hexagonal La2O3 (space group P-3m1), Al incorporated on the La sublattice (Al_La) by DD-RSH-CAM (remark: r2SCAN misplaces the host's 4f levels; the host's gap may be too wide) -> ε(0/-) − E_v 5.51 eV, E_c − ε(0/-) 0.72 eV